According to HSE06 momentum matrix elements and transition energies, the (Cd, P) pair in the GaN host has a radiative Cn of 0.518 10⁻¹³ cm³/s. At the HSE06 momentum matrix elements and transition energies level, Be in GaN shows a radiative Cn of 0.484 10⁻¹³ cm³/s. According to HSE06 momentum matrix elements and transition energies, Mg in Al6Ga30N36 has a radiative Cn of 1.50 10⁻¹³ cm³/s.